Simulation summary

With r²SCAN, we obtain for boron arsenide (BAs) in No. 216 (in shear on (001) along [100], other stresses relaxed) a shortest B-As distance (among the unstrained crystal's neighbours, at the highest stress) of 2.01 Å and a longest B-As distance (among the unstrained crystal's neighbours, at the highest stress) of 2.29 Å.

With LDA, we obtain for Sr₅Ti₄O₁₃ in the Ruddlesden-Popper structure with aluminum and niobium dopants on titanium sites (1 Al and 1 Nb in 2 formula units) (lowest arrangement found, stress-free, space group C2, the ideal Ruddlesden-Popper cell's axes a ≤ b) (remark: the same calculation in r2SCAN+rVV10 missed its lab check) a soft-mode frequency along a of 97 cm-1, a soft-mode frequency along b of 95 cm-1, a soft-mode frequency along c of 175 cm-1, a soft-mode share of the ionic permittivity along a of 0.19, a soft-mode share of the ionic permittivity along b of 0.21 and a soft-mode share of the ionic permittivity along c of 0.22.

With PBEsol on r²SCAN geometries, we obtain for Sb on Ti's site in amorphous Ru50Ti50 (mean over sites) (remark: not checked against measurements; a learned potential made the glass; only 1 site gave a value; sites were chosen for an easy hop of the host's atom) a binding energy to a neighbouring Ti vacancy (positive if they attract) of 0.33 eV and a barrier to hop into a neighbouring Ti vacancy of 0.74 eV.

Calculations on a Ga atom (bonded to 4 O; to 5 O without the defect; 2.29 Å from the defect) at an O vacancy holding one H (charge -1; as H on metal; the missing O was bonded to 2 Ga and 2 Zn; nearest metals Ga at 1.7 Å, Zn at 2.1 Å, Ga at 2.3 Å, Zn at 2.4 Å and Zn at 2.8 Å) in amorphous Ga-Zn oxide (Ga:Zn = 1:1) with r²SCAN (remark: such values missed their lab check; a learned potential made the glass; it may ionize in a larger cell; metals trap two of the electrons) yield a quadrupole coupling C_Q of ⁷¹Ga of -20.3 MHz and a field-gradient asymmetry η of 0.68.

With PBEsol on HSE06 geometries, we obtain for a F–Ba defect pair (Fᵢ–Ba_Hf) in m-hafnium oxide (charge 0, spin 1/2, about C1 symmetry, nucleus: O with 2 Hf at 2.08 to 2.23 Å, 1 O at 2.33 Å and 1 Ba at 2.43 Å, with the most spin) (remark: a lower, rearranged state exists) an isotropic ¹⁷O hyperfine coupling a of -27.9 MHz, an axial ¹⁷O hyperfine coupling b (A∥ = a + 2b) of -79.5 MHz, a quadrupole coupling eQVzz/h of ¹⁷O of -8.10 MHz and a net spin on the atom (in its Voronoi cell) of 0.521 electrons.

Calculations on F on O's site next to Ti on Hf's site in HfZrO4 in Pc (polar orthorhombic phase, Hf and Zr in alternate (001) planes, charge 0, spin 1/2, on the O site with 2 Hf and 1 Zr at a mean 2.11 Å, about C1 symmetry, nucleus: O with 1 Ti at 2.08 Å, 2 Zr at 2.12 to 2.24 Å and 1 Hf at 2.22 Å, 2.08 Å from the atom with the most spin) with HSE yield a principal ¹⁷O hyperfine value (smallest in size) of -0.09 MHz, a principal ¹⁷O hyperfine value (middle in size) of 3.63 MHz, a principal ¹⁷O hyperfine value (largest in size) of 4.29 MHz and a core-polarization part of the isotropic ¹⁷O hyperfine coupling of -0.64 MHz.

Calculations on the reaction N-H* + SiHMe(OEt)2 → N-SiHMe(OEt)* + EtOH (first ligand exchange) on β-Si₃N₄(0001) surface with 6.0 NH₂/nm² and 6.0 NH/nm² (1.50 nm² cell) with HSE06-D3(BJ)//r²SCAN+rVV10 with a ωB97M-V cluster correction (remark: r2SCAN+rVV10 missed its lab check on barriers; a higher saddle may lie on the way) yield an activation barrier (from the adsorbed state) of 1.39 eV, a transition-state energy (relative to the separated reactants) of 0.65 eV, a reverse barrier (from the adsorbed products) of 0.83 eV and an overall barrier (largest rise from any state to a later one, desorption included) of 1.39 eV.

Calculations on interstitial Na diffusion in ditantalum nitride (Ta₂N) in No. 162 with r²SCAN (remark: not checked against measurements) yield a migration barrier (within the (001) plane) of 0.65 eV, a migration barrier (in all three dimensions) of 1.10 eV and a solution energy at the highest saddle (against bulk Na) of 9.37 eV.

With DLPNO-CCSD(T)/CBS//B3LYP-D4 plus ωB97M-V/SMD solvation, we obtain for Si–N bond cleavage by F⁻ in the silicon nitride cluster model Si(NH₂)₃-NH₂ in aqueous solution (3 further explicit waters, etchant at 1 mol/L, associative path) (remark: this method missed its lab check) a Gibbs energy of the third intermediate relative to the separated reactants (adduct, 25 °C) of 40.2 kJ/mol.

With GGA-PBEsol, we obtain for the band of the bend of OH bonded to Si (the higher in wavenumber of 2 such; one mode per cell) at the reacting site after the step O-H* + HfCp2Cl2 → O-Hf(C5H5)2Cl* + HCl on α-cristobalite SiO₂(101) surface with 4.9 single silanol groups per nm² (1.6 nm² cell) (remark: not checked against measurements; the product may have lower forms) an infrared intensity (per cell, field normal to the surface) of 10 km/mol.

With HSE, we obtain for a H–Nb defect pair (Hᵢ–Nb_Zr) in baddeleyite (zirconia) (charge +1, spin 1/2, about C1 symmetry, nucleus: Zr with 7 O at 2.05 to 2.26 Å, 3.54 Å from the atom with the most spin) (remark: hardly checked against measurements for such a metal; the isotropic part is numerically unsure by about 3 MHz; the isotropic part lacks core polarization) a principal ⁹¹Zr hyperfine value (smallest in size) of -5.90 MHz, a principal ⁹¹Zr hyperfine value (middle in size) of -6.81 MHz and a principal ⁹¹Zr hyperfine value (largest in size) of -7.85 MHz.

With r²SCAN ΔSCF on r²SCAN+rVV10 geometries, we obtain for an S atom (bonded to 4 F, and to Ir of the surface) of intact adsorbed SF4 on Ir(111)-(2×2) with 0.25 ML of O in fcc sites (coverage 0.98 per nm²) (remark: its lab check passed, but had no case like this; at best metastable, as a reacted form is lower) a core-level S 2p3/2 binding energy (from the Fermi level, calibrated to one measured line) of 168.40 eV.

With a mean-field microkinetic model on optB88-vdW//rev-vdW-DF2 (worse than guessing on published processes), we obtain for thermal ALD of NiSi on Ni/Si-terminated NiSi(010) (axes b < a < c) from Ni(CH2CHCH2)Cp, then SiH3CH3 (doses: 10 Pa for 2 s then 100 Pa for 10 s, with 5 s purges) (remark: this model missed its lab check; growth from the precursor alone may be false; the precursor already loosens a ligand as it lands; the model has no sink for the precursor's carbon, so any that stays limits growth; saturation is unsure, as dense layers rebuild the surface; no growth of NiSi, with solid SiC favoured; that may be false, as this functional puts deposition too far uphill; a gap in growth may be false, as a full layer can jam in the model) a net Ni growth per cycle (400 °C) of 0.00 atoms/nm² and a net Si growth per cycle (400 °C) of 0.00 atoms/nm².

Calculations on a C atom (in C6H5S; bonded to H and 2 C, and to Ru of the surface; C-C 1.41 to 1.44 Å, C-surface Ru 2.36 Å) of reacted PhSH (split into C6H5S (on O and Ru) and H (on Ru)) on Ru(0001), with a quarter layer of O in hcp hollows (2×2) (coverage 0.99 per nm²) with r²SCAN ΔSCF on r²SCAN+rVV10 geometries (remark: not checked against measurements; other products may be lower) yield a core-level C 1s binding-energy shift (relative to C bonded to H and 2 C in gaseous PhSH, C-C 1.39 to 1.40 Å, after adding the adsorbate-free surface's work function) of -0.71 eV, an initial-state part of the C 1s shift (relative to C bonded to H and 2 C in gaseous PhSH, C-C 1.39 to 1.40 Å, after adding the adsorbate-free surface's work function) of 2.01 eV and a final-state (screening) part of the C 1s shift (relative to C bonded to H and 2 C in gaseous PhSH, C-C 1.39 to 1.40 Å, after adding the adsorbate-free surface's work function) of -2.72 eV.

With ωB97M-V/SMD//B3LYP-D4, we obtain for the first transition state in the aqueous cleavage of the Si-Si bond of Si(OH)3-SiH2PH2 (a cluster model of phosphorus-doped silicon) by F⁻ (3 further explicit waters, etchant at 1 mol/L, associative path; at this point: Si-F forms) a Si-Si Wiberg bond order (bond to the leaving group) of 0.86, an intrinsic atomic orbital charge on the central Si of 1.55 e, an intrinsic atomic orbital charge on the leaving Si of 0.27 e and a Si-F Wiberg bond order (forming bond) of 0.21.

With ωB97X-D3(BJ), we obtain for gaseous PtCl2(tmeda) (name: dichloro(tetramethylethylenediamine)platinum) a Hirshfeld charge on the Pt atom of 0.22 e, a Hirshfeld charge on each Cl atom of -0.34 e and a Hirshfeld charge on the tetramethylethylenediamine ligand of 0.46 e.

Calculations on a vacancy–N defect pair (V_Mg–N_O) in rocksalt magnesium oxide (charge -1, spin 1, about C2v symmetry, nucleus: N with 5 Mg at 2.19 to 2.24 Å, part of the defect and with the most spin) with HSE yield a principal ¹⁴N hyperfine value (smallest in size) of -25.8 MHz, a principal ¹⁴N hyperfine value (middle in size) of 31.8 MHz, a principal ¹⁴N hyperfine value (largest in size) of 35.2 MHz and a core-polarization part of the isotropic ¹⁴N hyperfine coupling of -39.1 MHz.

Calculations on an additional S atom in a-TiSi (in one cell, at the most stable site, with nearby atoms Ti 2.39, Ti 2.41, Ti 2.45, Ti 2.46, Ti 2.46, Ti 2.48 Å away, without zero-point energy) with PBEsol on rescaled r²SCAN geometries (remark: not checked against measurements; a site's energy may be too low, if the glass itself settled; a most stable site has a host atom moved to another place, and a lower one may have been missed; a learned potential made the glass) yield a solution energy at the most stable site (per atom, from triplet S2 gas) of -2.57 eV.

With rev-vdW-DF2//r²SCAN+rVV10, we obtain for the reaction 1/2 H2(g) → H(surface) on H adsorbed on clean Mo(100), coverage 7.6 nm⁻² (0.79 nm² cell) (remark: r2SCAN+rVV10 missed its lab check; r2SCAN+rVV10's magnetism here may be an artefact) a mean reaction energy (from zero up to this coverage) of -0.65 eV and a mean reaction energy (from 5.1 per nm² up to this coverage) of -0.64 eV.

Calculations on K-doped monoclinic HfO₂ (P21/c) with K on 6.25% of cation sites and charge-compensating vacancies on 4.69% of O sites (stress-free, one quasi-random Hf30K2O61 cell) with r²SCAN+rVV10 yield a monoclinic angle of 98.7 degrees and a volume per cation site of 34.59 Å³.

With r²SCAN+rVV10, we obtain for a shorted capacitor of polar (Pca21) HfO2 (001) between W(110) electrodes (8 cation planes thick, bcc W strained to fit the film, abrupt single-domain model, polarization counted from cubic fluorite, with 1 O removed for each outermost cation at its top interface, polarized toward the top interface) (remark: not checked against measurements) a shift of the top interface's electron barrier from the stoichiometric interface's of -1.68 eV.

With ωB97X-D3(BJ), we obtain for the gas-phase protolysis SiH(N(CH3)2)3 + HI → SiI(N(CH3)2)3 + H2 a reaction entropy at 298 K and 1 bar of -23.8 J/(mol K) and a zero-point contribution to the reaction enthalpy of -5.8 kJ/mol.

Calculations on an In atom (bonded to 6 O; to 5 O without the defect; 3.84 Å from the defect) at an O vacancy holding one H (charge -1; as H on metal; the missing O was bonded to 3 In and 1 Zn; nearest metals In at 1.8 Å, In at 2.2 Å, Zn at 2.2 Å, In at 2.3 Å and Zn at 3.7 Å) in In-Ga-Zn oxide (amorphous, 2:1:2 metal atomic ratio) with HSE06 on r²SCAN geometries (remark: such values missed their lab check, which had only other elements; a learned potential made the glass; it may ionize in a larger cell; metals trap two of the electrons, and in HSE06 such forms are almost never as stable as charge +1) yield a quadrupole coupling C_Q of ¹¹⁵In of -287 MHz.

With PBEsol ΔSCF on r²SCAN+rVV10 geometries, we obtain for an S atom (bonded to H and C, and to Si of the surface) of intact adsorbed EtSH on bare Si₀.₅Ge₀.₅(100) in the p(2×2) buckled-dimer reconstruction (coverage 0.82 per nm²) (remark: its lab check passed, but had no case like this; one random arrangement of the alloy) a core-level S 2p3/2 binding energy (from the vacuum level of the adsorbate-free surface, calibrated to one measured line) of 168.96 eV.